Simulation summary

| Crystal | Space group | Case | Theory | Remark | Result |
|---|---|---|---|---|---|
| L10 NiCu (110) | P4/mmm, #123 | film thickness 7.1 Å | r2SCAN | doubtful: it includes the strain energy of another functional's geometry | surface energy γ 2.12 J/m² |
| ordered Sn0.25Ge0.25Si0.5O2 | C2, #5 | - | r2SCAN | - | hole effective mass (harmonic mean over directions) 3.430 m₀; Hill shear modulus 23.40 GPa; aggregate Young's modulus Y (VRH) 46.96 GPa; highest phonon frequency at q = 0 for the cell used in the calculation 1101 1/cm |